Computed values

Within DFT-r2SCAN, Si_Pt⁰ in Ni₂PdPtSi₂ (space group P4mm) (periodic cell with 24 atoms) is found to have a mean outward shift of the defect site's first shell of neighbours of 0.028 Å and a largest shift of a host atom of 0.362 Å. Within optB88-vdW, Ge_Al in Al₃Hf₃Rh₂ (space group P6̄2m) (1 out of 9) is found to have a density of states within about 0.4 eV of the Fermi level of 0.470 states/eV per atom. Within CHGNet 0.3.0 (machine-learned potential), CdCuGd (space group P6̄2m) is found to have a volume of 21.5 Å³/atom. Within DFT-PBEsol, VIrRh4 (space group Cmmm) is found to have a computed band gap of 0.00 eV. A 2D slab of Mo₂S₅TeW (space group Cm) (layer number N = 1) was studied in rVV10, where its computed band gap equals 1.49 eV. Within DFT-r2SCAN, Cd_Ni in Ba₃Ni₂O₆ (space group I4/mmm) (1 out of 8) is found to have a lattice constant a of 3.964 Å, a lattice constant c of 21.50 Å, a mean distance from the doped site to its 5 nearest neighbours of 2.219 Å and a change in volume per atom of 2.904 %. Within DFT-PBEsol, a (112̄0)-oriented surface of AsO₆PbV (space group P312) (thickness t = 5.0 Å) is found to have a computed band gap of 2.42 eV. Within EV93, a (110)-oriented surface of BaCa₃Se₄ (space group P4/mmm) (thickness t = 15.3 Å) is found to have a computed smallest direct gap of 2.381 eV. A (112̄0)-oriented surface of Ru₄V₃Zn (space group R3̄m) (thickness t = 10.5 Å) was studied in DFT-r2SCAN, where its surface energy equals 2.66 J/m2. Within DFT-PBEsol, a (112̄0)-oriented surface of Na₂Nb₂SSe₃ (space group P3m1) (thickness t = 7.0 Å) (remark: doubtful: so small a gap may close between the k-points) is found to have a computed band gap of 0.04 eV. Within r2SCAN+rVV10, Sn substituting for In (site 2 of 4) in In4NAs3 (space group P21) (1 in 16) is found to have a net spin moment of the cell of 0.930 μB and a largest spin moment on one atom of 0.132 μB. BrCl₃Sb (space group P1) was studied in HSE06+D3(BJ), where its computed gap between filled and empty levels equals 2.394 eV. Within HISS, Mn_Co in CoNiSi₃Ta (space group R3m) (1 out of 4) is found to have a density of states within about 0.4 eV of the Fermi level of 0.159 states/eV per atom. A neutral Cr-on-Cu antisite in CrPt6Cu (space group Fm-3m) (32-atom cell) was studied in DFT-r2SCAN (remark: doubtful), where its net spin moment of the cell equals 14.92 μB. Within SevenNet-0 (machine-learned potential), Hf₄Ni₃P₈ (space group P4̄m2) is found to have a formation energy of -0.92 eV/atom. Within AM05+U, Li2US3 (space group C2/m) is found to have a largest spin moment on one atom of 2.142 μB. Within DFT-r2SCAN, C_N (4-fold site) in LaN₃TaZr (space group P2₁/m) (1 out of 12) is found to have a substitution energy of 2.25 eV. CdMgSSe₂Zn (space group C2) was studied in PET-OMat-S (machine-learned potential), where its volume equals 25.4 Å³/atom. Within ωB97X, Cs substituting for Rb in RbNaMg2P2 (space group P4mm) (1 in 8) is found to have a computed widest gap near the Fermi level of 6.127 eV and a computed gap between filled and empty levels of 6.127 eV. Within DFT-PBEsol, MnFe2Pt8 (space group C2/m) is found to have a bulk modulus of 241 GPa. Within HSE06+D3(BJ), a neutral Bi-on-Sb antisite (site 1 of 5) in BiSb5Te9 (space group P3m1) (45-atom cell, from the pure elements) (remark: doubtful: it includes the strain energy of another functional's geometry) is found to have a formation energy of -0.41 eV. Within r2SCAN+D3(BJ), a 2D slab of InSb₂Te₄ (space group R3̄m) (layer number N = 1) is found to have a mean distance to the nearest neighbour of 3.027 Å, a height between the outermost atoms of 11.00 Å and a lattice constant a of 4.287 Å. Within AM05, Ti_Zr (site 3 of 3) in HfP₆Zr₅ (space group C2/m) (1 out of 15) is found to have a density of states within about 0.4 eV of the Fermi level of 0.521 states/eV per atom. A (100) thin film of AgGaSc (~9 Å slab cut parallel to {11-20} of the hexagonal parent structure, with Au occupying the outermost Ag sites) was studied in DFT-PBEsol, where its density of states within about 0.2 eV of the Fermi level equals 0.750 states/eV per atom. Within HISS, TaWN (space group P4/nmm) is found to have a volume of 12.2 Å³/atom. Within DFT-HSE06, the (001) surface of Al2O3 (space group P21/c) (7.5 Å film) is found to have an ionization potential of 7.85 eV. The (100) surface of IrRhCo2 (space group I-4m2) (5.4 Å film) was studied in HSEsol, where its density of states within about 0.2 eV of the Fermi level equals 0.414 states/eV per atom, its spin polarisation near the Fermi level equals -4.36 % and its largest spin moment on one atom equals 2.274 μB. Within DFT-r2SCAN, Ni substituting for Al in chalcopyrite CuAlS2 (space group I-42d) (1 in 8) is found to have a net spin moment of the cell of 3 μB and a largest spin moment on one atom of 1.346 μB. V_Zr⁰ (next to 2 Ge and 2 P) in GeP₂Zr₄ (space group P2₁/m) (periodic cell with 28 atoms) was studied in DFT-r2SCAN, where its density of states within about 0.4 eV of the Fermi level equals 0.512 states/eV per atom. β-PbO2 (space group P42/mnm) was studied in DFT-r2SCAN, where its lattice constant a equals 4.993 Å, its lattice constant c equals 3.414 Å, its density equals 9.335 g/cm³, its mean distance to the nearest neighbour equals 2.169 Å and its shortest distance between two atoms equals 2.169 Å. In experiments on it, a = 4.93, c = 3.37 Å (rutile) and the density is 9.37 g/cm³ (tetragonal). The (11-20) surface of TiCo2Al2 (space group R3m) (8.2 Å film) was studied in mBEEF (remark: doubtful), where its work function equals 3.72 eV. Within DFT (LDA), In₂S₅Sn (space group P1) is found to have a computed widest gap near the Fermi level of 1.365 eV and a computed gap between filled and empty levels of 1.365 eV.